First-principles data

With MACE-MPA-0 (machine-learned potential), we obtain for a neutral Mg vacancy (next to 12 Mg) in Mg14MnBi in P-6m2 (32-atom cell, from the pure elements) an E_form of 0.72 eV.

With PBEsol+U, we obtain for SrVSi2O7 in P21/m a largest on-site spin moment of 1.044 μB.

Calculations on Zn substituting for Co in Mg2FeCo3 in R-3m (1 in 12) with PBEsol+DMFT yield a max. long-lived d moment (PM state) of 1.947 μB and a max. d-shell μ_inst of 2.373 μB.

With r2SCAN, we obtain for V_O[0] in beta-PtO2 in Pnnm (cell size N_atoms = 24) an average outward displacement of the defect's nearest neighbors of -0.080 Å and a largest displacement of a host atom of 0.085 Å.

With HSE06, we obtain for As_Si (13-fold site) in Zr5Si4 in P63/mcm (sublattice concentration 1/16) a density of states within about 0.4 eV of the Fermi energy of 0.350 states/eV per atom.

Calculations on C substituting for N in La2NiN2 in I4/mmm (1 in 10) with PBEsol (remark: doubtful: the average over energy may be far from the value at the Fermi level itself, and can even change the other way) yield a density of states within about 0.4 eV of the Fermi energy of 0.506 states/eV per atom.

With HSE06, we obtain for a neutral Ca interstitial in Rb2CaCdF6 in Fm-3m (40-atom cell) a theoretical maximum gap around the Fermi energy of 5.879 eV, a theoretical highest occupied to lowest unoccupied eigenvalue gap of 0.519 eV, a total magnetic moment per cell of 0.000 μB and a largest on-site spin moment of 0.000 μB.

Calculations on S_As (site 1 of 2) in Ga4As3Bi in C2 (sublattice concentration 1/18) with LDA (remark: doubtful: it includes the strain energy of another functional's geometry) yield a substitutional energy of -0.15 eV.

Calculations on Sr2AlNbO6 in Fm-3m with HSE06 (remark: doubtful: differences from other cells or methods may come from unequal k-meshes, smearings or other settings) yield a theoretical maximum gap around the Fermi energy of 4.583 eV.

With MS1, we obtain for an ultrathin sheet of As2Se3 in P-3m1 (N = 3 layers) a CBM effective mass of 0.10 m_e.

With HSE06, we obtain for Ba substituting for Cs in Cs2TaBr2I4 in C2/m (1 in 8) a density of states within about 0.4 eV of the Fermi energy of 0.317 states/eV per atom.

With r2SCAN, we obtain for the (10-10) surface of SrCa2O3 in P-3m1 (12.0 Å film) a theoretical band gap Eg of 0.71 eV.

Calculations on the (0001) surface of VMo6 in R-3m (6.3 Å slab) with HSE06 yield a vacuum work function of 3.86 eV.

As measured, ErCrO3 (Pnma) has an ordered moment of 5.2 μB (orthorhombic perovskite, for Er, neutron diffraction). With PBEsol, we obtain for ErCrO3 in Pnma a density of states within about 0.4 eV of the Fermi energy of 1.116 states/eV per atom and a largest on-site spin moment of 2.757 μB.

With LDA, we obtain for 1T-TaS2 in P-3m1 a density of states within about 0.4 eV of the Fermi energy of 0.464 states/eV per atom.

With PBEsol, we obtain for Si_Sn[0] (site 2 of 3) in ordered Sn0.375Ge0.25Si0.375 in P3m1 (32-atom cell, chemical potentials of the pure elements) an E_form of -0.10 eV.